At the r2SCAN+rVV10 level, the (10-11) face of cesium indium bromide (Cs3In2Br9) (P63/mmc) (Br (out of CsBr) termination above Cs (out of CsBr) and Cs2Br6) shows a surface energy of 0.22 J/m².